Calculated properties

Crystal	System	Theory	Remark	Initial-state O 1s binding-energy shift (relative to its element's mean in the defect-free film) [eV]	Initial-state O 1s binding-energy shift (relative to the same atom without the defect) [eV]
InGaZnO4 in a low-density amorphous state at 4.75 g/cm³	O atom (bonded to 2 In and 2 Zn; 2.98 Å from the defect) at an O vacancy holding two H (charge +2; as one H on metal and a hydroxyl; the missing O was bonded to 2 In, 1 Ga and 1 Zn; nearest metals Ga at 1.9 Å, In at 2.2 Å, In at 2.6 Å, Zn at 2.6 Å and Zn at 3.5 Å)	r²SCAN	not checked against measurements; a learned potential made the glass; without the cell's charged background, about 0.2 eV higher per unit of positive charge; with the core hole its sign may differ	0.58	0.45